Calculated properties

Crystal & Case & Theory & Remark & Result \\
\hline
dehydrated a-SiO2 (1.4 free OH nm⁻², strained and exposed Si) & aniline adsorbed, simulation cell cross-section 1.45 nm² & transition-state theory on rev-vdW-DF2//r²SCAN+rVV10 & not checked against measurements; one patch of a glass that a learned potential made; the slab has a lower form & Arrhenius activation energy Ea,des for desorption of the intact molecule, T = 250 °C 1.50 eV; base-10 logarithm of the rate constant for desorption of the intact molecule in s⁻¹ at 150 °C 0.6; base-10 logarithm of the rate constant for desorption of the intact molecule in s⁻¹ at 250 °C 4.0; base-10 logarithm of the rate constant for desorption of the intact molecule in s⁻¹ at 350 °C 6.3; base-10 logarithm of the rate constant for desorption of the intact molecule in s⁻¹ at 450 °C 8.0 \\
bare W(110) surface & bis(2,4-dimethylpentadienyl)ruthenium adsorbed, simulation cell cross-section 1.13 nm² & transition-state theory on r²SCAN+rVV10 & crowded by its periodic images; the adsorbed molecule has a nearly broken bond & Arrhenius activation energy Ea,des for desorption of the intact molecule, T = 250 °C 5.67 eV; log10(ν_des / s⁻¹) for desorption of the intact molecule at 250 °C 19.1; base-10 logarithm of the rate constant for desorption of the intact molecule in s⁻¹ at 150 °C -48.5; base-10 logarithm of the rate constant for desorption of the intact molecule in s⁻¹ at 250 °C -35.5; base-10 logarithm of the rate constant for desorption of the intact molecule in s⁻¹ at 350 °C -26.8; base-10 logarithm of the rate constant for desorption of the intact molecule in s⁻¹ at 450 °C -20.5 \\
a-Si3N4 with an areal density of 4.3 per nm² for NH2 and 4.3 per nm² for NH & RuO4 adsorbed on a full inhibitor layer of benzenethiol (bound by PhSH + NH2* → C6H5S* + NH3; 3.4 per nm²), less one molecule per cell,, simulation cell cross-section 1.16 nm² & transition-state theory on HSE06-D3(BJ)//r²SCAN+rVV10 & not checked against measurements; one patch of a glass that a learned potential made; the slab has a lower form; with estimated vibrations & Arrhenius activation energy Ea,des for desorption of the intact molecule, T = 250 °C 0.44 eV; base-10 logarithm of the rate constant for desorption of the intact molecule in s⁻¹ at 150 °C 10.2; base-10 logarithm of the rate constant for desorption of the intact molecule in s⁻¹ at 250 °C 11.2; base-10 logarithm of the rate constant for desorption of the intact molecule in s⁻¹ at 350 °C 11.9 \\
non-crystalline HfO2 with 6.7 surface OH groups per square nanometer & butylamine adsorbed, simulation cell cross-section 1.19 nm² & transition-state theory on r²SCAN+rVV10 & not checked against measurements; one patch of a glass that a learned potential made & Arrhenius activation energy Ea,des for desorption of the intact molecule, T = 250 °C 1.38 eV; log10(ν_des / s⁻¹) for desorption of the intact molecule at 250 °C 18.2; base-10 logarithm of the rate constant for desorption of the intact molecule in s⁻¹ at 150 °C 1.8; base-10 logarithm of the rate constant for desorption of the intact molecule in s⁻¹ at 250 °C 5.0; base-10 logarithm of the rate constant for desorption of the intact molecule in s⁻¹ at 350 °C 7.1; base-10 logarithm of the rate constant for desorption of the intact molecule in s⁻¹ at 450 °C 8.6 \\
bare Ru(0001) surface & bis(cyclopentadienyl)ruthenium adsorbed on a full inhibitor layer of aniline (bound by aniline → C6H6N* + ½ H2; 1.9 per nm²), less one molecule per cell,, simulation cell cross-section 1.57 nm² & transition-state theory on optB88-vdW//r²SCAN+rVV10 & not checked against measurements; with estimated vibrations & Arrhenius activation energy Ea,des for desorption of the intact molecule, T = 250 °C 2.08 eV; base-10 logarithm of the rate constant for desorption of the intact molecule in s⁻¹ at 150 °C -7.5; base-10 logarithm of the rate constant for desorption of the intact molecule in s⁻¹ at 250 °C -2.7; base-10 logarithm of the rate constant for desorption of the intact molecule in s⁻¹ at 350 °C 0.5 \\
TiN(100) (clean surface) & MoO2Cl2 adsorbed on a full inhibitor layer of benzenethiol (bound by PhSH → C6H5S* + ½ H2; 2.8 per nm²), simulation cell cross-section 1.78 nm² & transition-state theory on r²SCAN+rVV10 & not checked against measurements; with estimated vibrations & Arrhenius activation energy Ea,des for desorption of the intact molecule, T = 400 °C 1.49 eV; log10(ν_des / s⁻¹) for desorption of the intact molecule at 400 °C 19.1; base-10 logarithm of the rate constant for desorption of the intact molecule in s⁻¹ at 250 °C 4.7; base-10 logarithm of the rate constant for desorption of the intact molecule in s⁻¹ at 400 °C 8.0; base-10 logarithm of the rate constant for desorption of the intact molecule in s⁻¹ at 550 °C 10.0 \\
non-crystalline Al2O3 with 7.2 surface OH groups per square nanometer & diethyl disulfide adsorbed, simulation cell cross-section 1.11 nm² & transition-state theory on optB88-vdW//r²SCAN+rVV10 & not checked against measurements; one patch of a glass that a learned potential made; the slab has a lower form & Arrhenius activation energy Ea,des for desorption of the intact molecule, T = 250 °C 1.14 eV; base-10 logarithm of the rate constant for desorption of the intact molecule in s⁻¹ at 150 °C 3.7; base-10 logarithm of the rate constant for desorption of the intact molecule in s⁻¹ at 250 °C 6.3; base-10 logarithm of the rate constant for desorption of the intact molecule in s⁻¹ at 350 °C 8.0; base-10 logarithm of the rate constant for desorption of the intact molecule in s⁻¹ at 450 °C 9.3 \\